First-principles data

With HSE06 on r²SCAN geometries, we obtain for an O atom (bonded to 1 In and 2 Ga; 3.09 Å from the defect) at an O vacancy holding two H (charge +2; as one H on metal and a hydroxyl; the missing O was bonded to 2 In and 1 Ga; nearest metals Ga at 1.9 Å, In at 2.7 Å, Ga at 3.0 Å, Ga at 3.2 Å and In at 3.4 Å) in amorphous indium gallium oxide with an atomic In:Ga ratio of 1:2 (remark: such values missed their lab check; a learned potential made the glass) a ¹⁷O C_Q of -3.65 MHz.
With LAK on r²SCAN geometries, we obtain for an O atom (bonded to 2 Ga; to 3 Ga without the defect; 1.58 Å from the defect) at interstitial H (charge +1; as a hydroxyl; nearest metals Ga at 2.3 Å, Zn at 2.4 Å, Zn at 2.4 Å, Ga at 2.7 Å and Ga at 3.0 Å) in amorphous In-Ga-Zn-O (In:Ga:Zn = 1:4:1) (remark: such values missed their lab check; a learned potential made the glass; the sign means little, as η is near 1) a ¹⁷O C_Q of -3.76 MHz.
Calculations on substitutional F on the O site in amorphous Ga-Zn-O (Ga:Zn = 1:5) (O site with Ga–O = 1.82 Å and Zn–O = 1.94, 2.07, 2.11 Å before defect formation) with HISS (remark: a learned potential made the glass; not checked against measurements; one site in one model) yield a Fermi level, counted upwards from the conduction band minimum, at which the ion takes two electrons and parts into a neutral O vacancy and a distant ion (charge +1) of 0.06 eV.
With r²SCAN, we obtain for a Zn atom (bonded to 5 O; to 6 O without the defect; 3.69 Å from the defect) at an O vacancy holding two H (charge +2; as one H on metal and a hydroxyl; the missing O was bonded to 2 Ga and 1 Zn; nearest metals Ga at 1.7 Å, Ga at 1.9 Å, Zn at 2.3 Å, Zn at 2.7 Å and Ga at 3.4 Å) in amorphous gallium zinc oxide with an atomic Ga:Zn ratio of 1:1 (remark: such values missed their lab check; a learned potential made the glass) a nuclear quadrupole coupling constant C_Q of ⁶⁷Zn of 17.3 MHz and an electric field gradient asymmetry parameter of 0.12.
Calculations on an O atom (bonded to 2 In and 2 Zn at 2.03 to 2.31 Å) in amorphous indium zinc oxide with an atomic In:Zn ratio of 1:5 (sample 6, generated by quenching, no defect introduced) with r²SCAN (remark: such values missed their lab check; a learned potential made the glass) yield a ¹⁷O C_Q of -2.56 MHz and an electric field gradient asymmetry parameter of 0.86.
Calculations on a Br-for-O substitution in wurtzite OZn (most stable geometry for each charge state) with r²SCAN (remark: not checked against measurements) yield a ΔV_rel (q = +1, EF = EV) of 17.9 Å^3, a relaxation volume (charge state +1, electron reservoir at the CBM) of 19.5 Å^3, a strain derivative of the defect formation energy, dE_f/dε, for biaxial tension in the (001) plane, q = +1, EF at the VBM of -174 meV/% and a strain sensitivity of the charged-state formation energy at the VBM, q = +1, uniaxial tensile stress along [100], signed per unit tensile strain of -46 meV/%.
With harmonic transition-state theory on r²SCAN+rVV10//rev-vdW-DF2, we obtain for the conversion of adsorbed Si2H6 to adsorbed SiH3SiH2 plus adsorbed hydrogen on Rh(111) covered beforehand by 1.3 hfac per nm² (1.57 nm² cell, hfac: hexafluoroacetylacetonate) (remark: the same calculation in rev-vdW-DF2 missed its lab check on clean surfaces' barriers; it may split as it lands; no saddle was found on the path; the slab's lower magnetic state isn't used; further bonds break past the saddle) a log10 kf(200 °C) in s⁻¹ of 12.9, a log10 kf(300 °C) in s⁻¹ of 13.0 and a log10 kf(400 °C) in s⁻¹ of 13.1.
With HSE06 + one-dimensional multiphonon theory, we obtain for a defect pair of an interstitial H atom and a vacancy on the Ga sublattice in β-Ga2O3 (#12) (4-coordinate Ga site, mean Ga–O bond length 1.84 Å, spin-only moments 1 μB (charge -1) and 0 μB (charge -2), charge -1 in a higher-lying local minimum) (remark: the carrier changes its orbital on the way; the host also self-traps holes; from an extrapolated curve; near or past the s-wave limit, so it only shows fast capture; such values missed their lab check badly, and real capture can be far faster) a σp (direct multiphonon, 300 K, q = -2) of 4.8e-14 cm², a σp (direct multiphonon, 150 K, q = -2) of 8.2e-14 cm², a σp (direct multiphonon, 450 K, q = -2) of 3.6e-14 cm², a direct multiphonon hole capture coefficient at 300 K for the defect in charge state -2 of 2.9e-07 cm³/s and an activation energy of the hole capture cross section near 300 K for charge state -2 of -0.02 eV.
With DD-r²SCAN, we obtain for Sc on Hf's site next to a vacancy of O in HfO2 (Pca21) (in its lowest form at each charge) (remark: its two charges lie on unlike sites or axes; not checked against measurements) a (0/1-) level relative to the valence band maximum of 4.80 eV, a pressure derivative of the (0/-1) level position above the valence-band maximum of -4 meV/GPa and a shift per unit pressure of the (0/-1) trap depth measured from the conduction band edge, EC − ET of 15 meV/GPa.
With optB88-vdW//rev-vdW-DF2, we obtain for the reaction Ru(Me-amd)2* + O* → Ru(CH3NC(CH3)NCH2)(Me-amd)* + OH* on Ru(10-15) (Me-amd: N,N'-dimethylacetamidinate) (remark: this method puts whole depositions too far uphill) a ΔE of reaction with adsorbates at infinite separation of 0.24 eV.
With HISS, we obtain for a defect pair of a vacancy on the O sublattice and a Ge-for-Si substitution in low quartz (O2Si) (total magnetic moment 0 μB for q = 0 and 1 μB for q = -1) (remark: the same atoms are lower as another defect; this method missed its lab check) a (0/1-) level relative to the valence band maximum of 7.83 eV and a (0/1-) level's depth below the conduction band minimum of 1.14 eV.
Calculations on the reaction Cu(dmap)2* → Cu(CH3N(CH3)CH2CH(CH2)O)(dmap)* + H* on Al-terminated θ-CuAl2(001) precovered with 16.4 H per nm² (1.83 nm² cell, dmap: 1-dimethylamino-2-propoxide) with harmonic transition-state theory on r²SCAN+rVV10//rev-vdW-DF2 (remark: the same calculation in rev-vdW-DF2 missed its lab check on clean surfaces' barriers; the surface itself rearranges; a bond is so stretched that an adsorbate may be little more than its pieces; the layer rearranges into a higher form than its reference, and a lower one may exist; an adsorbed state may be short-lived; it may split as it lands; the barrier may be far too high, as the path may not begin at the reactant's lowest pose; may include a further rebuilding of the surface; may be too fast, as any rise to the separated fragments isn't counted) yield a log10 kf(200 °C) in s⁻¹ of -24.5, a log10 kf(300 °C) in s⁻¹ of -17.8 and a log10 kf(400 °C) in s⁻¹ of -13.1.